Calculated properties

Crystal & Symmetry & Theory & Result \\
\hline
LuTiN2 & R-3m & r²SCAN & ⟨ε$_{2}$^inter⟩ (λ = 800–2500 nm) 6.1; spectrally averaged (700–1350 nm) volume-normalised absorption of a small nanosphere in water 20.1 μm² per μm³; spectrally averaged (400–700 nm) volume-normalised absorption of a small nanosphere in water 18.5 μm² per μm³ \\
Hf$_{3}$Lu$_{4}$CaN$_{8}$ & R$\bar{3}$m & r²SCAN & average volume per atom 12.6 A^3/atom \\
Y4BiTe3 & Pm-3m & GGA-PBEsol & bulk modulus B$_{0}$ 67 GPa \\
BeSnSb2 & P-4m2 & r2SCAN+rVV10 & formation energy -0.01 eV per atom \\